First-principles data

1. a-In₀.₇₄W₀.₂Sn₀.₀₆O₁.₈₃: r²SCAN (remark: a learned potential made the glass) static dielectric constant 18.0
2. a-Ta₀.₅₅Te₀.₄₅O₂.₂₇: r²SCAN (remark: a learned potential made the glass) static dielectric constant 19.5
3. a-Ta₀.₃₁Y₀.₃Hf₀.₂Si₀.₁₉O₂: r²SCAN (remark: a learned potential made the glass) static dielectric constant 14.3
4. a-Ti₀.₈₉Ta₀.₁₁O₂.₀₆: r²SCAN (remark: a learned potential made the glass) static dielectric constant 29.4
5. a-Zr₀.₉La₀.₁O₁.₉₅: r²SCAN (remark: a learned potential made the glass) static dielectric constant 24.3
6. amorphous Al30Si30Y26P14 oxide: r²SCAN (remark: a learned potential made the glass) static dielectric constant 8.06
7. a-Hf₀.₅Si₀.₂₄Ba₀.₁₅Ti₀.₁₁O₁.₈₅: r²SCAN (remark: a learned potential made the glass) static dielectric constant 13.6
8. amorphous Hf76Ta24 oxide: r²SCAN (remark: a learned potential made the glass) static dielectric constant 20.4
9. a-Ta₀.₆₂Hf₀.₃₈O₂.₃₁: r²SCAN (remark: a learned potential made the glass) static dielectric constant 18.0
10. a-Se₀.₅₃Ge₀.₂₈Ga₀.₁₉: r²SCAN (remark: a learned potential made the glass) static dielectric constant 17.0
11. amorphous Si52C38O10 at 2.305 g/cm³: r²SCAN (remark: a learned potential made the glass) static dielectric constant 10.7
12. amorphous Si93Zr7 oxynitride with 69% N: r²SCAN (remark: a learned potential made the glass) static dielectric constant 8.18
13. a-Ta₀.₆Ba₀.₂La₀.₁Si₀.₁O₂.₀₅: r²SCAN (remark: a learned potential made the glass) static dielectric constant 17.2
14. amorphous lanthanum hafnium scandium oxynitride (La₀.₆Hf₀.₂₃Sc₀.₁₇O₀.₆₄₆N₀.₆₄₆): r²SCAN (remark: a learned potential made the glass) static dielectric constant 24.9
15. amorphous Si39Mg35B26 oxide: r²SCAN (remark: a learned potential made the glass) static dielectric constant 5.72
16. a-InZnSnOx (In:Zn:Sn = 69:23:8): r²SCAN (remark: a learned potential made the glass) static dielectric constant 15.5
17. amorphous Zr44Ti24Si17Y15 oxide: r²SCAN (remark: a learned potential made the glass) static dielectric constant 18.2
18. a-Si₀.₅₂Al₀.₂₈B₀.₂O₁.₇₆: r²SCAN (remark: a learned potential made the glass) static dielectric constant 4.83
19. amorphous In78Hf22 oxide: r²SCAN (remark: a learned potential made the glass) static dielectric constant 16.7
20. a-Se₀.₅₅As₀.₁₈Ge₀.₁₆Te₀.₁₁: r²SCAN (remark: a learned potential made the glass) static dielectric constant 11.4
21. amorphous Al38Hf33Si29 oxynitride with 5% N: r²SCAN (remark: a learned potential made the glass) static dielectric constant 10.0
22. a-Se₀.₅₅Ge₀.₃Ga₀.₁₅: r²SCAN (remark: a learned potential made the glass) static dielectric constant 15.4
23. amorphous Si oxynitride with 49% N: r²SCAN (remark: a learned potential made the glass) static dielectric constant 6.10
24. a-Si₀.₅₉Zr₀.₂₄Al₀.₁₇O₁.₉₂: r²SCAN (remark: a learned potential made the glass) static dielectric constant 7.01
25. a-Si₀.₄₇La₀.₃₉Al₀.₁₄O₁.₇₃: r²SCAN (remark: a learned potential made the glass) static dielectric constant 11.9
26. a-Ge₀.₄₇Se₀.₃₄Ga₀.₁₉: r²SCAN (remark: a learned potential made the glass) static dielectric constant 16.6
27. a-Al₀.₆₁Y₀.₃₉Ox: r²SCAN (remark: a learned potential made the glass) static dielectric constant 13.3
28. amorphous zirconium lanthanum silicon barium oxynitride (Zr₀.₄₆La₀.₂₁Si₀.₁₇Ba₀.₁₆O₀.₈₈₆N₀.₅₆₆): r²SCAN (remark: a learned potential made the glass) static dielectric constant 20.0
29. amorphous silicon boron oxynitride (Si₀.₆₃B₀.₃₇O₀.₆₉₁N₀.₇₄₉): r²SCAN (remark: a learned potential made the glass) static dielectric constant 5.30
30. a-Se₀.₅₈As₀.₂₃Ge₀.₁₉: r²SCAN (remark: a learned potential made the glass) static dielectric constant 9.93
31. a-Se₀.₄₆Ge₀.₃₆Sb₀.₁₈: r²SCAN (remark: a learned potential made the glass) static dielectric constant 24.1
32. a-Si₀.₆Ba₀.₄O₁.₆: r²SCAN (remark: a learned potential made the glass) static dielectric constant 9.28